{"compound": "Hg3Zn2Te5", "space_group": "C2", "system": "Ag substituting for Hg (site 2 of 2), 1 in 9", "method": "DFT (PBEsol)", "substitutional energy [eV]": 0.57}
{"compound": "tetragonal Nb4VMn5", "space_group": "P4/mmm, No. 123", "system": "(110) slab, 4.2-Å-thick slab", "method": "WC", "remark": "doubtful", "DOS near EF (about ±0.2 eV) [states/eV per atom]": 1.224, "spin polarization near EF [%]": -29.52, "maximum local spin moment [Bohr magnetons]": 2.220}
{"compound": "orthorhombic Sr2Cu3S2O3", "space_group": "Imm2, No. 44", "method": "v2-sregTM", "DOS near EF (about ±0.4 eV) [states/eV per atom]": 0.476}
{"compound": "trigonal MnS2O6F2", "space_group": "P-3, No. 147", "system": "sheet, 2L", "method": "HISS", "E_vac − E_VBM [eV]": 8.69}
{"compound": "monoclinic FeCo2Pd3", "space_group": "Cm, No. 8", "method": "DFT (r2SCAN)", "net magnetic moment μ [Bohr magnetons per atom]": 1.30}
{"compound": "tetragonal ScSbO4", "space_group": "I41md, No. 109", "system": "neutral scandium-on-antimony antisite defect (Sc_Sb), supercell size: 24 atoms", "method": "DFT (r2SCAN)", "mean outward relaxation of the nearest neighbours around the defect [Å]": 0.074, "maximum host-atom displacement [Å]": 0.143}
{"compound": "tetragonal Cu2ZnSnS4", "space_group": "P-42c, No. 112", "system": "indium dopant on a tin site (In_Sn), on 1 of 4 sublattice sites", "method": "r2SCAN+rVV10", "substitutional energy [eV]": -0.46}
{"compound": "B2 LaIn", "method": "LDA+SOC", "calculated energy gap [eV]": 0.00}
{"compound": "Hf6Sb2As", "system": "(10-10) film, approximately 13 Å thick, indexed in the ordered unit cell, with Nb on the outermost Hf sites", "method": "hybrid DFT (HSE06)", "DOS near EF (about ±0.2 eV) [states/eV per atom]": 0.560}
{"compound": "InGaAl2P4", "space_group": "Pmm2", "system": "Si substituting for Ga, 1 in 4", "method": "hybrid DFT (HSE06)", "calculated largest Eg near the Fermi energy [eV]": 2.051, "calculated occupied-unoccupied gap [eV]": 0.000}
{"compound": "monoclinic YSc2N3", "space_group": "P21/m, No. 11", "method": "MACE-MPA-0 (machine-learned potential)", "average volume per atom [Å3/atom]": 12.7}
{"compound": "tetragonal Ba2ScPd4Sn3", "space_group": "P-4m2, No. 115", "system": "neutral palladium-on-tin antisite defect (Pd_Sn) (5-fold site), supercell size: 30 atoms", "method": "hybrid DFT (HSE06)", "DOS near EF (about ±0.4 eV) [states/eV per atom]": 0.509}
{"compound": "orthorhombic K2CdSn", "space_group": "Cmcm, No. 63", "system": "antimony dopant on a cadmium site (Sb_Cd), on 1 of 8 sublattice sites", "method": "r2SCAN+D3(BJ)", "calculated occupied-unoccupied gap [eV]": 0.000}
{"compound": "orthorhombic ordered Mg0.2Hg0.8Se", "space_group": "F222, No. 22", "system": "sulfur dopant on a selenium site (S_Se) (site 1 of 3), on 1 of 15 sublattice sites", "method": "r2SCANh", "calculated largest Eg near the Fermi energy [eV]": 0.379, "calculated occupied-unoccupied gap [eV]": 0.379}
{"compound": "MgPtIn", "space_group": "F-43m", "system": "(110) surface, 6.7 Å film", "method": "DFT (PBEsol)", "surface energy [J m⁻²]": 1.03}
{"compound": "BiMoN3", "space_group": "C2/c", "method": "DFT (PBEsol)", "calculated energy gap [eV]": 0.68}
{"compound": "Hf3S5Te", "space_group": "P3m1", "system": "I substituting for S (site 3 of 5), 1 in 20", "method": "DFT (LDA)", "remark": "doubtful: it includes the strain energy of another functional's geometry", "substitutional energy [eV]": 0.65}
{"compound": "orthorhombic Ti2N2O", "space_group": "Cmc21, No. 36", "system": "(010) slab, 12.0-Å-thick slab", "method": "hybrid DFT (HSE06)", "avg. NN distance rNN [Å]": 1.813, "film thickness (nucleus to nucleus) [Å]": 11.74, "smallest interatomic separation [Å]": 1.734}
{"compound": "fluorite-type PtSn2", "space_group": "Fm-3m, No. 225", "system": "gallium dopant on a platinum site (Ga_Pt), on 1 of 8 sublattice sites", "method": "DFT (r2SCAN)", "remark": "doubtful", "DOS near EF (about ±0.4 eV) [states/eV per atom]": 0.404}
{"compound": "TaW4Mo4", "system": "(100) film, approximately 10 Å thick, indexed in the ordered unit cell, with Nb on the outermost Mo sites", "method": "DFT (PBEsol)", "vacuum work function [eV]": 4.11}
{"compound": "Ni5Si", "space_group": "Cmmm", "system": "neutral Ni vacancy (site 2 of 3), 36-atom cell", "method": "DFT (PBEsol)", "remark": "doubtful", "net spin magnetic moment per cell [Bohr magnetons]": 3.342}
{"compound": "monoclinic Y8C4Bi", "space_group": "C2/m, No. 12", "system": "neutral yttrium vacancy (V_Y) (site 2 of 4), 26-atom simulation cell, with respect to the elemental phases", "method": "r2SCAN+SOC", "remark": "doubtful: it includes the strain energy of another functional's geometry", "defect formation energy [eV]": 2.67}
{"compound": "tetragonal IrFe8", "space_group": "I4/mmm, No. 139", "method": "optPBE-vdW", "remark": "doubtful", "DOS near EF (about ±0.4 eV) [states/eV per atom]": 1.432, "maximum local spin moment [Bohr magnetons]": 1.292}
{"compound": "monoclinic Zr3MoC2N2", "space_group": "Cm, No. 8", "method": "DFT (PBEsol)", "remark": "without LO-TO splitting", "highest optical phonon frequency at Γ [1/cm]": 655}